{"formula": "porous methylated silica glass (SiCOH) containing two CH3 groups per three Si (modeled by Si27C18O45H54)", "case": "one He atom, at the bottleneck of one simulation cell, centered 2.95 Å from the nearest atom of the unperturbed glass, shortest guest–host contact He···H 2.96 Å", "xc": "transition-state theory on r2SCAN+rVV10", "remark": "not checked against measurements; the glass is a bond-switching model; may be far too high, as there is hardly a barrier; uncertain by an order of magnitude or more; a real film may be far more permeable", "log₁₀[P/(mol m⁻¹ s⁻¹ Pa⁻¹)] (that cell, dilute gas, 25 °C)": -11.9, "log₁₀[P/(mol m⁻¹ s⁻¹ Pa⁻¹)] (that cell, dilute gas, 200 °C)": -11.8, "log₁₀[P/(mol m⁻¹ s⁻¹ Pa⁻¹)] (that cell, dilute gas, 400 °C)": -11.8}
{"formula": "amorphous SiO2", "case": "one H2 molecule, at one cell's bottleneck, in a ring of 7 Si and 7 O atoms, centred 2.05 Å from the nearest atom of the undisturbed glass, closest contact H to O 2.40 Å", "xc": "transition-state theory on r2SCAN+rVV10", "remark": "not checked against measurements; a learned potential made the glass; uncertain by an order of magnitude or more", "log₁₀[P/(mol m⁻¹ s⁻¹ Pa⁻¹)] (that cell, dilute gas, 25 °C)": -18.9, "log₁₀[P/(mol m⁻¹ s⁻¹ Pa⁻¹)] (that cell, dilute gas, 200 °C)": -16.7, "log₁₀[P/(mol m⁻¹ s⁻¹ Pa⁻¹)] (that cell, dilute gas, 400 °C)": -15.5, "log₁₀[P/(mol m⁻¹ s⁻¹ Pa⁻¹)] (that cell, dilute gas, 900 °C)": -14.3}
{"formula": "organosilicate glass (SiCOH) with 25% of its bridges as Si-CH2-Si (Si32C16O48H32 model)", "case": "one CO molecule, at the bottleneck of one simulation cell, within a ring of 7 Si and 7 O, centered 2.46 Å from the nearest atom of the unperturbed glass, shortest contact C···O 2.69 Å", "xc": "transition-state theory on r2SCAN+rVV10", "remark": "not checked against measurements; the glass is a bond-switching model; uncertain by an order of magnitude or more; a real film may be far more permeable", "log₁₀[P/(mol m⁻¹ s⁻¹ Pa⁻¹)] (that cell, dilute gas, 25 °C)": -22.1, "log₁₀[P/(mol m⁻¹ s⁻¹ Pa⁻¹)] (that cell, dilute gas, 200 °C)": -19.6, "log₁₀[P/(mol m⁻¹ s⁻¹ Pa⁻¹)] (that cell, dilute gas, 400 °C)": -18.3}
{"formula": "a-SiOCN (11 at.% H, Si40O40N18C10H14 supercell)", "case": "one CO2 molecule", "xc": "transition-state theory on r2SCAN on r2SCAN+rVV10 geometries", "remark": "not checked against measurements; the glass is a bond-switching model; for the intact gas, which may also react with the glass; uncertain by an order of magnitude or more; a real film may be far more permeable", "base-10 logarithm of the dilute-gas permeability P in mol/(m s Pa) at 200 °C, median across 5 cells": -26.6, "base-10 logarithm of the dilute-gas permeability P in mol/(m s Pa) at 400 °C, median across 5 cells": -23.3}